Computed values

## one Cr atom on an unsupported 1H-MoS2 monolayer in which a single Mo is replaced with Re, where the atom settles on the sheet
r2SCAN+rVV10 results
Bader charge of Cr: 0.82 e
atomic moment of chromium by Hirshfeld analysis: 4.46 Bohr magnetons
total spin moment M_tot: 5 Bohr magnetons
nearest-neighbor Cr–S distance: 2.38 Å
nearest-neighbor Cr–Re distance: 3.04 Å